ThSbTe (P4/nmm), +1.5% (001) biaxial strain | DFT-r2SCAN | (001) out-of-plane strain: -1.198 %
SrCdPCl (Pmm2) | DFT-PBE (remark: without LO-TO splitting) | ω$_{max}$(Γ): 287 cm-1